DFT results

r²SCAN gives ReB2-type MnB2 (#194) a ρ of 5.53 g cm⁻³, a decomposition energy ΔEd (compound minus competing phases) of 107 meV per atom, a crystal binding energy relative to isolated atoms of 5.44 eV/atom and an electronic DOS g(EF) of 0.23 per eV per atom. When MnB2 (P6/mmm) is measured, the density is 5.3 g/cm³.
r²SCAN predicts that ordered Sr0.5Ca0.5MnP2 (#38) has an average volume per atom of 20.6 A^3/atom.
PBEsol gives LiLuOF2 (Pbcm) a net spin moment of 0.00 Bohr magnetons per atom.
r2SCAN+rVV10 gives GdHBr (#160) a maximum local moment m_max of 7.05 μ_B, a saturation magnetisation μ_0M_s of 1.55 T and an energy of the lowest non-ferromagnetic order relative to the ferromagnetic state of 10 meV per magnetic atom.